First-principles data

At the rigid-ion Morse (force field) level, Ca₂Sn₃O₈ (#12) (-1% uniaxial strain along [010]) shows an E(ε) − E(0) of 0.840 meV atom⁻¹ and a uniaxial stress (tension positive) of -1.935 GPa.
At the DFT-r2SCAN level, cubic spinel ZnGa₂O₄ (+1.5% uniaxial strain along [110]) shows an E(ε) − E(0) of 1.690 meV atom⁻¹ and a uniaxial stress (tension positive) of 3.487 GPa.
According to DFT-r2SCAN, ZnAl₂Se₄ (#121) (+1% biaxial strain in the (110) plane) has an E(ε) − E(0) of 1.605 meV atom⁻¹ and a mean in-plane normal stress in the tension-positive convention of 1.055 GPa.
At the DFT-r2SCAN level, NaSrAlH₆ (#216) (+1.5% shear strain between [001] and [110]) shows an E(ε) − E(0) of 0.208 meV atom⁻¹ and a shearing stress (τ) of 0.397 GPa.
At the DFT (LDA) level, Sc₂FeRuIn₂ (#38) (+2.4% uniaxial strain along [100]) shows an E(ε) − E(0) of 5.046 meV atom⁻¹ and a uniaxial stress (tension positive) of 4.058 GPa.
According to vdW-DF3-opt2, Rb₂ZrClI₃Br₂ (#8) (+2% uniaxial strain along [001]) has an E(ε) − E(0) of 0.894 meV atom⁻¹ and a uniaxial stress (tension positive) of 0.384 GPa.
At the rigid-ion Morse (force field) level, LiNbO3-type ZnTiO₃ (-4.5% uniaxial strain along [0001]) shows an E(ε) − E(0) of 19.32 meV atom⁻¹ and a uniaxial stress (tension positive) of -13.40 GPa.
At the DFT-PBEsol level, YInAl₂N₄ (#82) (+3% biaxial strain in the (001) plane) shows an E(ε) − E(0) of 6.856 meV atom⁻¹ and a mean in-plane normal stress in the tension-positive convention of 2.486 GPa.
At the vdW-DF3-opt2 level, HfSnO₄ (#119) (+1.6% biaxial strain in the (110) plane, other dimensions held) shows an E(ε) − E(0) of 7.491 meV atom⁻¹ and a mean in-plane normal stress in the tension-positive convention of 5.297 GPa.
According to MACE-MPA-0 (machine-learned potential), MgAl2O4 spinel (Fd-3m) (+2% uniaxial strain along [110], other dimensions held) has an E(ε) − E(0) of 4.013 meV atom⁻¹ and a uniaxial stress (tension positive) of 6.497 GPa.
At the DFT-PBEsol level, GaAl3PAs3 (Amm2) (+1.5% biaxial strain in the (001) plane) shows an E(ε) − E(0) of 3.369 meV atom⁻¹ and a mean in-plane normal stress in the tension-positive convention of 1.625 GPa.
According to MACE-MPA-0 (machine-learned potential), ordered In₀.₅Ga₀.₅P₀.₅Sb₀.₅ (#156) (+2.25% shear strain between [0001] and [1-100]) has an E(ε) − E(0) of 0.969 meV atom⁻¹ and a shearing stress (τ) of 0.489 GPa.
According to DFT-PBEsol, zinc-blende BP (-2.4% uniaxial strain along [001]) has an E(ε) − E(0) of 6.566 meV atom⁻¹ and a uniaxial stress (tension positive) of -7.515 GPa.
At the PET-OMat-S (machine-learned potential) level, Ruddlesden-Popper Sr₃Fe₂O₆ (#139) (+3% shear strain between [001] and [110]) (remark: not the ground state) shows an E(ε) − E(0) of 2.122 meV atom⁻¹ and a shearing stress (τ) of 1.582 GPa.
At the GAM level, c-Zr₃N₄ (#220) (+1% biaxial strain in the (110) plane) shows an E(ε) − E(0) of 1.015 meV atom⁻¹ and a mean in-plane normal stress in the tension-positive convention of 1.903 GPa.
At the DFT-r2SCAN level, GaAlN2 (R3m) (+1.2% biaxial strain in the (0001) plane) shows an E(ε) − E(0) of 4.619 meV atom⁻¹ and a mean in-plane normal stress in the tension-positive convention of 5.665 GPa.
At the rVV10 level, 2H-WS₂ (+2.25% shear strain between [11-20] and [0001]) shows an E(ε) − E(0) of 0.418 meV atom⁻¹ and a shearing stress (τ) of 0.313 GPa.
According to DFT-r2SCAN, cubic perovskite KZnF₃ (+1.5% biaxial strain in the (001) plane) has an E(ε) − E(0) of 2.538 meV atom⁻¹ and a mean in-plane normal stress in the tension-positive convention of 2.271 GPa.
According to PET-OMAD-S (machine-learned potential), BaPdZn₂ (#166) (+3.6% biaxial strain in the (0001) plane, other dimensions held) has an E(ε) − E(0) of 29.30 meV atom⁻¹ and a mean in-plane normal stress in the tension-positive convention of 5.120 GPa.
At the DFT-r2SCAN level, ordered Cd₀.₆Zn₀.₄S₀.₈Se₀.₂ (#160) (-0.5% uniaxial strain along [11-20]) shows an E(ε) − E(0) of 0.107 meV atom⁻¹ and a uniaxial stress (tension positive) of -0.292 GPa.
According to Stillinger-Weber (force field), Hg₂Zn₄S₅Se (#160) (-1% biaxial strain in the (0001) plane) has an E(ε) − E(0) of 1.820 meV atom⁻¹ and a mean in-plane normal stress in the tension-positive convention of -1.296 GPa.
At the DFT-r2SCAN level, AgBiOTe (#129) (+0.75% shear strain between [001] and [110]) shows an E(ε) − E(0) of 0.076 meV atom⁻¹ and a shearing stress (τ) of 0.177 GPa.
According to DFT-PBEsol, Pb4SnSe2Te3 (R3m) (-1.5% biaxial strain in the (0001) plane) has an E(ε) − E(0) of 3.016 meV atom⁻¹ and a mean in-plane normal stress in the tension-positive convention of -1.021 GPa.
According to PET-OMAD-S (machine-learned potential), ordered Sc₀.₅Al₀.₅N (#141) (+1.5% biaxial strain in the (001) plane, other dimensions held) has an E(ε) − E(0) of 6.494 meV atom⁻¹ and a mean in-plane normal stress in the tension-positive convention of 6.811 GPa.
According to PET-OMat-S (machine-learned potential), LaPt₄Al₃ (#166) (+0.75% biaxial strain in the (11-20) plane) has an E(ε) − E(0) of 1.200 meV atom⁻¹ and a mean in-plane normal stress in the tension-positive convention of 1.391 GPa.
According to rev-vdW-DF2, Rb₂CdF₂I₂ (#139) (-1.5% biaxial strain in the (001) plane, other dimensions held) has an E(ε) − E(0) of 2.853 meV atom⁻¹ and a mean in-plane normal stress in the tension-positive convention of -1.110 GPa.
At the r2SCAN+D3(BJ) level, LiMgH3 (R3c) (+2.25% shear strain between [11-20] and [1-100]) shows an E(ε) − E(0) of 0.523 meV atom⁻¹ and a shearing stress (τ) of 0.820 GPa.
According to DFT-r2SCAN, Ag2PtF6 (R-3) (+0.75% shear strain between [1-100] and [0001]) has an E(ε) − E(0) of 0.026 meV atom⁻¹ and a shearing stress (τ) of 0.078 GPa.
According to Stillinger-Weber (force field), HgTe (#216) (-1% uniaxial strain along [110]) has an E(ε) − E(0) of 0.431 meV atom⁻¹ and a uniaxial stress (tension positive) of -0.408 GPa.
At the DFT-r2SCAN level, BaYF₅ (#123) (-1.5% biaxial strain in the (001) plane) shows an E(ε) − E(0) of 4.172 meV atom⁻¹ and a mean in-plane normal stress in the tension-positive convention of -3.244 GPa.
At the PET-OMAD-S+D3(BJ) (machine-learned potential) level, ordered Ga₀.₈Al₀.₂As₀.₆Sb₀.₄ (#160) (+2.4% biaxial strain in the (10-10) plane) shows an E(ε) − E(0) of 10.07 meV atom⁻¹ and a mean in-plane normal stress in the tension-positive convention of 2.711 GPa.
At the DFT-r2SCAN level, Ag₃VTe₄ (#215) (+1% biaxial strain in the (110) plane) shows an E(ε) − E(0) of 0.616 meV atom⁻¹ and a mean in-plane normal stress in the tension-positive convention of 0.299 GPa.